First-principles data

crystal; theory; remark; result
Li3As (10-10) (P6_3/mmc)/GeSe (100) (Pnma) stack; r2SCAN+rVV10 with HSE06 band edges; -; "barrier height for holes going from Li3As to GeSe 0.19 eV; barrier height for electrons going from GeSe to Li3As -0.06 eV"
Ge (110) (Fd-3m)/ZnGeAs2 (110) (I-42d) stack; r2SCAN+rVV10; not checked against measurements; "barrier height for holes going from Ge to ZnGeAs2 0.43 eV; barrier height for electrons going from ZnGeAs2 to Ge 0.20 eV"
Fm-3m MnSe(100) on Fm-3m UN2(110); r2SCAN+rVV10 with HSE06 band edges; -; "barrier height for holes going from MnSe to UN2 0.84 eV; barrier height for electrons going from UN2 to MnSe 1.69 eV"
F-43m InSb(110) on P-4m2 Ga2AsP(100) [zincblende (110)]; r2SCAN+rVV10 with HSE06 band edges; -; "barrier height for holes going from InSb to Ga2AsP 0.50 eV; barrier height for electrons going from Ga2AsP to InSb -1.17 eV"
P63/mmc BN(0001) on Pnma YF3(010); r2SCAN+rVV10 with HSE06 band edges; -; "barrier height for holes going from BN to YF3 3.90 eV; barrier height for electrons going from YF3 to BN -0.90 eV"
SiGe (110) (F-43m)/MgSiN2 (100) (Pna2_1) stack; r2SCAN+rVV10 with HSE06 band edges; -; "barrier height for holes going from SiGe to MgSiN2 2.75 eV; barrier height for electrons going from MgSiN2 to SiGe -1.83 eV"
TaRuSb (110) (F-43m)/CaF2 (110) (Fm-3m) stack; r2SCAN+rVV10 with HSE06 band edges; -; "barrier height for holes going from TaRuSb to CaF2 6.41 eV; barrier height for electrons going from CaF2 to TaRuSb -1.84 eV"
BP (110) (F-43m)/BaSrTi2O6 (100) (I4mm) [perovskite (110)] stack; r2SCAN+rVV10 with HSE06 band edges; -; "barrier height for holes going from BP to BaSrTi2O6 2.75 eV; barrier height for electrons going from BaSrTi2O6 to BP 1.40 eV"